Simulation summary

DFT (r2SCAN) run on CsCuPTeSe₂ [P2₁/c] finished: formation energy = -0.57 eV per atom
DFT (r2SCAN) run on Fe₂Al₂SiTe₂ [C2/m] finished: formation energy = -0.28 eV per atom
r2SCAN+rVV10 run on CsAg₃Hg₂SnAs₄Se₁₂ [P-42c] finished: formation energy = -0.32 eV per atom
DFT (r2SCAN) run on Li₄Al₈Nb₃VN₁₆ [P2₁] finished: formation energy = -1.32 eV per atom